The band of the bend of NH bonded to two Si (the lower in wavenumber of 2 such; one mode per cell) at the reacting site after the step N-H* + N-Hf(NH2)3* → (N)2Hf(NH2)2* + NH3 (earlier: HfCl4 binds at N-H and loses Cl as HCl, then NH3 replaces the grafted group's Cl with NH2, releasing HCl (three times)) on β-Si3N4(0001) covered with NH2 (6.0 nm⁻²) and NH (6.0 nm⁻²) (cell area 1.5 nm²) was studied in r²SCAN+rVV10 (remark: not checked against measurements; the product may have lower forms; less sure, as it couples to atoms that were held), where its infrared intensity per cell for polarization perpendicular to the surface equals 4.5 km/mol.
Within r²SCAN, the niobium nitride NbN (Fm-3m) (pure shear stress on the (110) plane in the [001] direction) (remark: in r2SCAN the structure is unstable, or nearly so, even before it's strained) is found to have a shear-induced dilatation at 15.8% shear strain of 0.1 %, a shear-induced dilatation at 17.5% shear strain of 0.1 %, a shear-induced dilatation at 21% shear strain of 0.0 %, a shear-induced dilatation at 24.5% shear strain of 0.0 %, a shear-induced dilatation at 28% shear strain of -0.1 % and a shear-induced dilatation at 31.5% shear strain of -0.2 %.
Within r²SCAN+rVV10, hydroxylated rutile SnO2(110), with 4.7 terminal OH and 4.7 bridging OH per nm², after replacing 4.7 OH per nm² by Br (1.29 nm² cell) (remark: from a provisional projection; sensitive to the slab's thickness) is found to have a pre-modification mean ICOHP of the back bonds to O that survive, at surface Sn that becomes bonded to 1 added Br of -4.54 eV and a final-state average ICOHP of the unbroken back bonds to O of surface Sn atoms having 1 added Br neighbors of -4.45 eV.
Within rev-vdW-DF2, BH3(ads) on Rh(211) at a preadsorbed hfac coverage of 1.7 nm⁻² (1.78 nm² cell, hfac: hexafluoroacetylacetonate) (remark: this method missed its lab check on clean surfaces; the layer has a lower arrangement that the search missed; the search may have missed a lower arrangement of the layer; the clean surface's cell may differ in width) is found to have a change in E_ads with respect to the pristine surface (positive = less strongly bound) of 0.04 eV.